First-principles data

* TaMo (space group P4/nmm): PBE E_f -0.13 eV/atom
* TaNbO5 (space group Pm): PBEsol E_f -2.82 eV/atom
* ZrTaC2 (space group Pmm2): PET-MAD-S 1.6 (machine-learned potential) E_f -0.29 eV/atom
* cubic boron nitride: vdW-DF-cx E_f -1.63 eV/atom; vs lab value: formation enthalpy = -266.8 kJ/mol (cubic (c-BN), 298 K, fluorine combustion calorimetry)
* Tl2Cd2CuO6 (space group I4/mmm): PBE E_f -0.57 eV/atom
* MnFePt3Ni3 (space group Pmm2): PET-OMat-S (machine-learned potential) E_f -0.23 eV/atom
* CuBiF4 (space group R-3m): PET-MAD-S 1.6 (machine-learned potential) E_f -1.97 eV/atom
* TaNbAsP (space group Imm2): PET-OMat-S (machine-learned potential) E_f -0.77 eV/atom